| formula | system | method | remark | isotropic hyperfine coupling constant of ¹⁷⁷Hf [MHz] | ¹⁷⁷Hf anisotropic hyperfine parameter b (A∥ = a + 2b) [MHz] |
|---|---|---|---|---|---|
| monoclinic HfO2 | scandium–tin complex (ScHf–SnHf), charge 0, spin 1/2, about C1 symmetry, nucleus: Hf with 7 O at 2.03 to 2.21 Å, 2.14 Å from the atom with the most spin | r2SCAN on HSE06 geometries | the isotropic part lacks core polarization | -17.7 | -0.66 |